According to r2SCAN, Sc10RuAl3 (P63/mmc) has a nearest neighbours (Sc–Ru) of 2.59 Å and a nearest neighbours (Sc–Al) of 2.83 Å.

According to r2SCAN, NaTaSb2O8 (Cmmm) has a nearest neighbours (Ta–O) of 1.94 Å, a nearest neighbours (Sb–O) of 1.95 Å and a nearest neighbours (Na–O) of 2.19 Å.

According to r2SCAN, Sc6MgNi2 (Immm) has a nearest neighbours (Ni–Ni) of 2.35 Å, a nearest neighbours (Sc–Ni) of 2.54 Å and a nearest neighbours (Sc–Mg) of 2.90 Å.

According to r2SCAN+rVV10, Tl3BiPu2S6 (C2/m) has a nearest neighbours (Pu–S) of 2.80 Å, a nearest neighbours (Bi–S) of 2.83 Å and a nearest neighbours (Tl–S) of 3.19 Å.

According to r2SCAN, La4PdIn12 (Im-3m) has a nearest neighbours (Pd–In) of 2.73 Å, a nearest neighbours (In–In) of 3.16 Å and a nearest neighbours (La–In) of 3.39 Å.

According to r2SCAN+rVV10, La4As2N2Se (C2/m) has a nearest neighbours (La–N) of 2.26 Å, a nearest neighbours (As–As) of 2.47 Å and a nearest neighbours (La–Se) of 3.07 Å.

At the r2SCAN level, Mg3In (I4/mmm) shows a nearest neighbours (Mg–In) of 3.16 Å and a nearest neighbours (Mg–Mg) of 3.16 Å.

According to r2SCAN, Fe3Rh12Cu (P4/mmm) has a nearest neighbours (Fe–Rh) of 2.64 Å, a nearest neighbours (Rh–Rh) of 2.66 Å and a nearest neighbours (Rh–Cu) of 2.67 Å.

According to r2SCAN, MgRhPt6 (P4/mmm) has a nearest neighbours (Pt–Pt) of 2.75 Å, a nearest neighbours (Mg–Pt) of 2.77 Å and a nearest neighbours (Rh–Pt) of 2.77 Å.

At the r2SCAN level, Y2FeSn6 (Cmmm) shows a nearest neighbours (Fe–Sn) of 2.72 Å, a nearest neighbours (Sn–Sn) of 2.95 Å and a nearest neighbours (Y–Sn) of 3.19 Å.

According to r2SCAN, Y2CBi (P63/mmc) has a nearest neighbours (Y–C) of 2.50 Å and a nearest neighbours (Y–Bi) of 3.32 Å.

At the r2SCAN level, Sr5Al5Bi (P-6m2) shows a nearest neighbours (Al–Al) of 2.72 Å, a nearest neighbours (Sr–Al) of 3.35 Å and a nearest neighbours (Sr–Bi) of 3.38 Å.

At the r2SCAN level, BaCaPd2In4 (Amm2) shows a nearest neighbours (Pd–In) of 2.75 Å, a nearest neighbours (Ca–Pd) of 2.99 Å and a nearest neighbours (Ba–Pd) of 3.00 Å.

According to r2SCAN, Sc6Sb3TeSe2 (C2/m) has a nearest neighbours (Sc–Se) of 2.80 Å, a nearest neighbours (Sc–Sb) of 2.83 Å and a nearest neighbours (Sc–Te) of 2.93 Å.

According to r2SCAN, TiIr6Zn5 (Immm) has a nearest neighbours (Ir–Zn) of 2.59 Å and a nearest neighbours (Ti–Ir) of 2.62 Å.

According to r2SCAN+rVV10, C21H15BrO (Cc) has a nearest neighbours (C–H) of 1.08 Å, a nearest neighbours (C–O) of 1.23 Å, a nearest neighbours (C–C) of 1.35 Å and a nearest neighbours (C–Br) of 1.90 Å.

At the r2SCAN level, Cs2Li2SrF7 (C2/m) shows a nearest neighbours (Li–F) of 1.94 Å, a nearest neighbours (Sr–F) of 2.57 Å and a nearest neighbours (Cs–F) of 2.86 Å.

According to r2SCAN+U, LaCr4Am3O12 (Pm) has a nearest neighbours (Cr–O) of 1.97 Å, a nearest neighbours (Am–O) of 2.36 Å and a nearest neighbours (La–O) of 2.40 Å.

At the r2SCAN level, Sr2Mg4Ge3Si (P-4m2) shows a nearest neighbours (Mg–Ge) of 2.61 Å, a nearest neighbours (Mg–Si) of 2.71 Å and a nearest neighbours (Sr–Mg) of 3.44 Å.

According to r2SCAN, CaCo3B2 (P6/mmm) has a nearest neighbours (Co–B) of 2.02 Å and a nearest neighbours (Ca–Ca) of 2.74 Å.

At the r2SCAN level, Y5Co4Si10 (P4/mbm) shows a nearest neighbours (Co–Si) of 2.26 Å and a nearest neighbours (Y–Si) of 2.81 Å.

At the r2SCAN level, PdPt2Ag (R-3m) shows a nearest neighbours (Ag–Ag) of 2.77 Å, a nearest neighbours (Pd–Pd) of 2.77 Å and a nearest neighbours (Pt–Pt) of 2.77 Å.

According to r2SCAN, Ca9In3N2 (P-3m1) has a nearest neighbours (Ca–N) of 2.34 Å and a nearest neighbours (Ca–In) of 3.51 Å.

At the r2SCAN level, TiV4Mo (P21/m) shows a nearest neighbours (V–Mo) of 2.59 Å, a nearest neighbours (V–V) of 2.63 Å and a nearest neighbours (Ti–V) of 2.66 Å.

According to r2SCAN, Ca3TaNb2N6 (C2/m) has a nearest neighbours (Ta–N) of 2.16 Å, a nearest neighbours (Nb–N) of 2.19 Å and a nearest neighbours (Ca–N) of 2.41 Å.

According to r2SCAN, PtCuAl2 (Fm-3m) has a nearest neighbours (Cu–Al) of 2.61 Å and a nearest neighbours (Pt–Al) of 2.61 Å.

At the r2SCAN level, NbON (Fdd2) shows a nearest neighbours (Nb–O) of 2.00 Å and a nearest neighbours (Nb–N) of 2.05 Å.

According to r2SCAN, NbCo2Ir (Ama2) has a nearest neighbours (Co–Ir) of 2.53 Å, a nearest neighbours (Co–Co) of 2.56 Å and a nearest neighbours (Nb–Ir) of 2.61 Å.

According to r2SCAN+U, K3Ba2WO6 (P-1) has a nearest neighbours (W–O) of 1.94 Å, a nearest neighbours (Ba–O) of 2.61 Å and a nearest neighbours (K–O) of 2.62 Å.

According to r2SCAN, LiLa2AsO6 (C2/m) has a nearest neighbours (As–O) of 1.83 Å, a nearest neighbours (Li–O) of 2.05 Å and a nearest neighbours (La–O) of 2.44 Å.

At the r2SCAN+U level, Zn3Ni2Mn4O12 (C2/c) shows a nearest neighbours (Mn–O) of 1.88 Å, a nearest neighbours (Zn–O) of 1.95 Å and a nearest neighbours (Ni–O) of 2.01 Å.

According to r2SCAN, half-Heusler TiCoAs has a nearest neighbours (Co–As) of 2.41 Å and a nearest neighbours (Ti–Co) of 2.41 Å.